DFT (PBEsol) gives a neutral In-on-Sn antisite defect (In_{Sn}) in Sn4In2PdSr2 (I4/mmm) (36-atom cell, chemical potentials of the pure elements) a formation enthalpy of 0.00 eV. HSE06 hybrid DFT predicts that the (0001) surface plane of GaZn2Rh (P63/mmc) (11.9 Å thick layer) (remark: doubtful) has a WF of 4.17 eV. r2SCAN+D3(BJ) predicts that an isolated sheet of Sn2VS6 (R-3) (1L) has an electronic density of states near the Fermi level (within about 0.2 eV) of 0.348 states/eV per atom. DFT (PBEsol) gives a neutral O vacancy (V_{O}) in Mg2GeO4 (Fddd) (28-atom cell, chemical potentials of the pure elements) a formation enthalpy of 3.59 eV. HSE06 hybrid DFT predicts that Cu4PdAg3Hf4 (I4mm) has an electronic density of states near the Fermi level (within about 0.4 eV) of 0.328 states/eV per atom and a mixing energy relative to HfPdCu and HfAgCu in the P4/mmm structure of -8.839 meV atom⁻¹. r2SCAN meta-GGA gives an Au substitutional on Ru (Au_{Ru}) (site 2 of 3) in Cu5Co6Ru3 (P3m1) (Au doping level: 16.7%) an electronic density of states near the Fermi level (within about 0.4 eV) of 0.767 states/eV per atom, a spin polarization near the Fermi level of -24.04 % and a maximum local spin moment of 1.939 μB. mTASK gives an isolated sheet of In2S3 (Cm) (1L) (remark: doubtful) an E_vac − E_CBM of 4.42 eV. DFT (PBEsol) predicts that a Cl substitutional on P (Cl_{P}) in Ba4GeP (P4/mmm) (1 of 4 replaced) has a substitution energy E_sub of -0.66 eV. DD-r2SCANH predicts that a neutral Zr vacancy in HfZrN2O (I4mm) (25-atom cell) has a theoretical widest DOS gap near the Fermi level EF of 1.417 eV, a theoretical gap between the highest occupied and lowest unoccupied levels of 1.123 eV, a total spin moment per cell of 4 μB and a maximum local spin moment of 0.695 μB. DFT (PBEsol) predicts that Os2SiGe (P21) has a theoretical Eg of 0.35 eV. vdW-DF gives a vanadium substitutional on Cr in Cr4ZrHf (F-43m) (1 of 16 replaced) (remark: doubtful: it includes the strain energy of another functional's geometry) a substitution energy E_sub of 0.00 eV. TM predicts that a neutral Mg-on-Sn antisite defect (Mg_{Sn}) in SnAg3Mg4 (R-3m) (periodic cell with 32 atoms) has an electronic density of states near the Fermi level (within about 0.4 eV) of 0.292 states/eV per atom. rVV10 gives an isolated sheet of 1T-TaTe2 (P-3m1) (2 layers thick) a cleavage energy Ecl of 0.48 J/m2. HSE06 hybrid DFT gives Pb3SSe2 (P21/m) a length of lattice vector a of 7.473 Å, a cell length b of 4.313 Å, a cell parameter along the c axis of 10.57 Å, a volumetric mass density of 7.911 g cm⁻³, a mean nearest-neighbor separation of 3.026 Å and a conventional unit cell angle β of 90.00 deg. HSE06 hybrid DFT predicts that a Mo substitutional on Ga (Mo_{Ga}) in chalcopyrite GaAgS2 (1 of 10 replaced) has a length of lattice vector a of 5.761 Å, a cell parameter along the c axis of 10.54 Å, an average of the 4 shortest interatomic distances from the doping site of 2.320 Å and a relative change in volume per atom of 0.401 %. DFT (PBEsol) predicts that a slab model of the (001) surface of AuPtTi (thickness t ≈ 8 Å (ordered-cell indices)) has a WF of 5.15 eV. r2SCAN+rVV10 gives VOBr2 (Immm) a mean atomic volume of 20.8 Å3/atom. DFT (PBEsol) predicts that the (100) surface plane of Al5NP3As (Imm2) (3.8 Å thick layer) has a theoretical minimum direct energy gap of 1.161 eV. r2SCAN meta-GGA gives a neutral S vacancy (V_{S}) (next to 3 Cr) in Cr3TaS8 (R-3m) (24-atom cell, chemical potentials of the pure elements) a formation enthalpy of 0.89 eV. DFT (PBEsol) predicts that a Ga substitutional on Ge (Ga_{Ge}) (5-fold site) in ZnIr4Ca2Ge3 (C222) (1 of 9 replaced) has a substitution energy E_sub of 0.36 eV. r2SCAN meta-GGA predicts that a Ga substitutional on In (Ga_{In}) in PtInAgO4 (Imma) (1 of 4 replaced) has a length of lattice vector a of 6.301 Å, a cell length b of 6.421 Å, a cell parameter along the c axis of 9.092 Å, an average of the 6 shortest interatomic distances from the doping site of 2.010 Å and a relative change in volume per atom of -2.725 %. HSE12s predicts that the (110) surface plane of Al3Cu2Ru (P4/mmm) (12.8 Å thick layer) has a theoretical Eg of 0.00 eV. r2SCAN+SOC gives a Cu substitutional on Ag (Cu_{Ag}) in Ag2Au (I4/mmm) (1 of 18 replaced) a substitution energy E_sub of 0.33 eV. PBEsol+DMFT gives the (0001) surface plane of AlFe2 (P-3m1) (5.1 Å thick layer) a maximum dynamically screened moment of a d shell in the paramagnetic state of 2.072 μB and a max. d-shell μ_inst of 2.410 μB.